DFT results

| Formula | Symmetry | Method | Result |
|---|---|---|---|
| PuTl2NaI6 | No. 146 | HSE06 hybrid DFT | calculated direct band gap 2.77 eV |
| Ca4Rh2Ag | I4/mmm | r2SCAN meta-GGA | imaginary dielectric function ε2 (interband only) at 3 eV 6.6; imaginary dielectric function ε2 (interband only) at 5 eV 4.0 |
| HfNp2Rb3S6 | No. 12 | r²SCAN+rVV10 | total magnetic moment per atom 0.00 μ_B/atom |
| Sr3Mg2Al7 | R-3m | r2SCAN meta-GGA | λ_dip (reflectance) 620 nm; reflectance at the local minimum of the reflection spectrum 62 % |
| C7H6BrNO | No. 19 | r²SCAN+rVV10 shifted to the HSE06 gap | refractive index in the long-wavelength limit 1.88; electronic contribution to the dielectric constant 3.53; 589 nm refractive index 1.95; static electronic birefringence 0.233; birefringence Δn at 589 nm 0.297; Vd 14 |
| Rh4Mg5Y9 | No. 123 | r2SCAN meta-GGA | stiffness coefficient c11 79.5 GPa; stiffness coefficient c12 45.5 GPa; stiffness coefficient c13 48.4 GPa; stiffness coefficient c33 90.3 GPa; stiffness coefficient c44 39.6 GPa; stiffness coefficient c66 29.3 GPa |
| Sn8RhLa2 | No. 123 | r2SCAN meta-GGA | Sn 5s electron count per atom (filled states) 1.5; occupied Sn 5s band centre relative to EF -7.32 eV; Sn 5p electron count per atom (filled states) 2.4; occupied Sn 5p band centre relative to EF -3.16 eV |
| ScAgSrSe2S | No. 63 | r2SCAN meta-GGA | E_hull 68 meV per atom; cohesive energy Ec 4.43 eV/atom; density ρ 5.16 g/cm3 |
| KPuH2Br8 | P-1 | r²SCAN+rVV10 | hole mass mh at 3° off the b-axis 1.8 m_0; hole effective mass at 13 degrees from the direction perpendicular to the bc plane 11 m_0; hole effective mass at 23° from [011] 46 m_0 |
| PdNi2Si | No. 63 | r2SCAN meta-GGA | volume-normalized absorption cross section of a small nanosphere in water (400–700 nm) 20 μm²/μm³; volume-normalized absorption cross section of a small nanosphere in water (700–1350 nm) 5.6 μm²/μm³ |
| CsMoO(P2O7) | P21/c | r²SCAN+U | largest sphere-integrated spin magnetic moment 0.43 Bohr magnetons; ΔE (lowest non-altermagnetic order minus lowest altermagnetic order) -1.7 meV per magnetic atom |
| Ag8Zn | I4/mmm | r2SCAN meta-GGA | ΔEf 0.02 eV/atom |